Computed values

amorphous InGaZnO4 bearing 6.9 OH groups per square nanometer, C atom (in CH4AlO; bonded to 3 H and Al) of the adsorbed product of the step O-AlMe2* + H2O → O-AlMe(OH)* + CH4 (earlier: AlMe3 monomer binds at O-H and loses Me as CH4), coverage = 0.86/nm2 / r2SCAN ΔSCF on r2SCAN+rVV10 geometries (remark: not checked against measurements; one small patch, and a learned potential made the glass; the surface is metastable, as it has a lower form; the product may have lower forms) / shift in C 1s binding energy from that of C bonded to 3 H and Al in gaseous trimethylaluminum (TMA): -1.65 eV / initial-state contribution to the C 1s core-level shift relative to C bonded to 3 H and Al in gas-phase AlMe3: -0.82 eV / final-state (screening) part of the C 1s shift (relative to C bonded to 3 H and Al in gaseous AlMe3): -0.83 eV
CaSi2 (space group I41/amd), r2SCAN structure / PBEsol / a-axis ρ₀λ figure of merit in the constant-mean-free-path approximation: 18.3 ×10⁻¹⁶ Ω m² / ρ₀λ product along c (constant mean free path approximation): 30.3 ×10⁻¹⁶ Ω m² / ρ×λ figure of merit (constant mean free path, from the isotropic average of the conductivity tensor): 21.1 ×10⁻¹⁶ Ω m²